The reaction S-H* + SiH3(NiPr2) → S-SiH3* + HNiPr2 (first ligand exchange) on Ge(100) (2×1) dimer surface, one SH and one H per dimer, SH on the same-side atom of successive dimers (1.28 nm² slab cell) was studied in r²SCAN+rVV10, where its Si-S bond length of the newly formed bond in the product equals 2.13 Å.